Simulation summary

Crystal & Symmetry & Case & Method & Result \\
\hline
orthorhombic tridymite (silicon(IV) oxide) & #20 & strained +2.25% in shear between [001] and [010] & PBE & mean NN distance 1.631 Å; distance from oxygen to the closest atom in its first coordination shell 1.625 Å; distance from O to its farthest first-shell neighbor 1.638 Å \\
Pt2AuAg & P2/m & +1.5% biaxial strain in the (001) plane, other dimensions held & PBEsol & mean NN distance 2.827 Å; distance from gold to the closest atom in its first coordination shell 2.827 Å; distance from Au to its farthest first-shell neighbor 2.855 Å \\
Nb3W3Co6Ag & Cm & +6.75% shear strain between [010] and [001] & r2SCAN & mean NN distance 2.456 Å; distance from cobalt to the closest atom in its first coordination shell 2.361 Å; distance from Co to its farthest first-shell neighbor 3.214 Å \\
lithium nickel dioxide & #123 & with the lattice vectors of LiTiO$_2$ & PBEsol & mean NN distance 1.973 Å; average distance from the Ni site to its 6 nearest neighbors 2.039 Å \\
Zn$_2$CdTe$_3$ & #119 & strained +3% in shear between [001] and [110] & PBEsol & mean NN distance 2.658 Å; distance from zinc to the closest atom in its first coordination shell 2.631 Å; distance from Zn to its farthest first-shell neighbor 2.652 Å \\
InCuPI & #24 & strained +3% in shear between [010] and [001] & PBE & mean NN distance 2.457 Å; distance from iodine to the closest atom in its first coordination shell 2.806 Å; distance from I to its farthest first-shell neighbor 3.070 Å \\
SrCaAl4Si4 & P2/m & -3% biaxial strain in the (001) plane, other dimensions held & PBE & mean NN distance 2.576 Å; distance from aluminum to the closest atom in its first coordination shell 2.458 Å; distance from Al to its farthest first-shell neighbor 2.583 Å \\
L12 FeNi$_3$ & #221 & ε$_{biax}$ = +2% in the (001) plane, all other strains zero & PBE & mean NN distance 2.531 Å; distance from nickel to the closest atom in its first coordination shell 2.531 Å; distance from Ni to its farthest first-shell neighbor 2.556 Å \\